Simulation summary

Within r²SCAN-L, HfMnCoPt (Pmmm) (+1% biaxial strain in the (001) plane, other dimensions held) is found to have a density of states within about 0.2 eV of the Fermi level of 0.476 states/eV per atom, a mean Fermi velocity of 3.877 10⁵ m/s, a spin polarisation near the Fermi level of -82.89 % and a largest spin moment on one atom of 3.313 μB. PbSrPCl (Pmm2) was studied in rVV10, where its lowest optical phonon at the zone centre (negative if imaginary) equals -32.29 cm⁻¹. In experiments on unstrained HgSe (F-43m), the band gap is 0.0 eV (zero-gap material). cinnabar-type HgSe (strained +1.2% in shear between [11-20] and [1-100]) was studied in GW (G0W0@HSE06), where its computed smallest direct gap equals 1.772 eV and its median energy of the optical transitions equals 4.544 eV. In6PAs5 (R3) was studied in SCAN (remark: doubtful: it includes the strain energy of another functional's geometry), where its formation energy equals -0.33 eV/atom. Within PBEsol, ZrLiCsF6 (P312) ((0001) biaxial strain, ε = +1.5%) is found to have a computed band gap of 6.98 eV. Within HSE06+BSE, C6H16B2Cl4N2 (P-1) ((001) biaxial strain, ε = +1.5%) is found to have a binding energy of the lowest direct exciton of 1.730 eV, an energy of the lowest bright exciton of 6.150 eV and a refractive index at 589 nm with excitons of 1.703. Within PBEsol, Zn3Mg2S5 (Imm2) (uniaxial strain ε = -1% along [010]) is found to have a mean electron effective mass of 0.20 m_e. SnH4 (I-43m) was studied in MACE-MPA-0+D3(BJ) (machine-learned potential), where its formation energy equals 0.19 eV/atom. Within MACE-MPA-0+D3(BJ) (machine-learned potential), AlCuF6 (P-3) ((0001) biaxial strain, ε = -0.8%) is found to have an energy relative to the unstrained cell of 0.283 meV/atom and a mean in-plane stress, positive in tension of -0.497 GPa. GaAgAu4 (Cmmm) was studied in PBEsol, where its formation energy equals -0.08 eV/atom. AlIrTcTa (P42/mmc) was studied in r2SCAN, where its density of states within about 0.4 eV of the Fermi level equals 0.131 states/eV per atom and its energy relative to the F-43m order equals 64.95 meV/atom. PbBaF6 (R-3) was studied in MN15-L (remark: doubtful), where its hole mass (harmonic mean over directions) equals 2.685 m_e. RbReO3Cl (P21/m) was studied in PBEsol (remark: doubtful: it relaxed to a cell whose proportions differ from the given one's by over 8%), where its net magnetic moment equals 0.02 μB/atom. Within MACE-MPA-0 (machine-learned potential), Bi2HgO4 (C2/m) (remark: without LO-TO splitting) is found to have a highest zone-center phonon frequency of 591 cm-1. Within N12, ZnSb2O6 (P-31m) (remark: without LO-TO splitting) is found to have a highest zone-center phonon frequency of 663 cm-1. Cr2La2C3 (C2/m) was studied in r2SCAN, where its formation energy equals -0.25 eV/atom.